Simulation summary

| crystal | symmetry | case | theory | remark | result |
|---|---|---|---|---|---|
| La2AsSe | P4/mmm | S substituting for Se, 1 in 8 | HSEsol | - | DOS near EF (about ±0.4 eV) 0.299 states/eV per atom |
| Hg3S2Se(010) surface | Cc | 19.0 Å thick layer | vdW-DF2 | - | valence band maximum below the vacuum level 5.41 eV |
| Li2TeF6 | P312 | - | WC | - | V/N 12.4 Å3/atom |
| Sr4Ca4SiGe3 | I4mm | - | LDA | doubtful: the gap is so narrow that the bands may be inverted | electron effective mass 0.31 mₑ |